Computed values

When a SrTiO₃-based perovskite alloy with 3 La on the Sr sublattice and 3 Al on the Ti sublattice per 8 formula units (single quasi-random supercell, zero stress) is calculated with HSE06 on r²SCAN+rVV10 geometries (remark: not checked against measurements), the total energy minus the combined energy of 0.625 SrTiO₃ and 0.375 LaAlO₃, each in the perovskite structure is 44.5 meV per formula unit.